Computed values

* orthorhombic YNi4Rh in No. 65: DFT (r2SCAN) plasma frequency ωp 4.01 eV, rms electron group velocity at EF 3.16 ×10⁵ m/s, ρλ 11.1 ×10⁻¹⁶ Ω m², minimum plasma energy ħω_p 3.73 eV, highest plasma frequency ωp in any direction 4.30 eV, ρλ along the most favorable axis 9.51 ×10⁻¹⁶ Ω m²
* VSe2O6 in P4cc: r2SCAN+U energy above the convex hull 15 meV atom⁻¹, calculated density 4.07 g cm⁻³
* orthorhombic Rb5RuO4F2 in No. 38: DFT (r2SCAN) n(Rb 4p) per atom summed over filled states 6.0, centre of gravity of the occupied Rb 4p states with respect to the top of the valence band -12.18 eV, n(Ru 4d) per atom summed over filled states 5.7, centre of gravity of the occupied Ru 4d states with respect to the top of the valence band -5.12 eV, n(O 2p) per atom summed over filled states 4.9, centre of gravity of the occupied O 2p states with respect to the top of the valence band -4.39 eV
* trigonal BaRuIrO6 in No. 149: r2SCAN shifted to the HSE06 gap calculated onset–gap separation (E_onset − E_gap) 0.24 eV, lowest photon energy with direct absorption coefficient α_dir ≥ 10 μm⁻¹ 2.11 eV, direct optical absorption coefficient α at λ = 589 nm 9.4 per μm, photovoltaic efficiency limit of a 0.5 μm film from direct optical transitions 21.1 %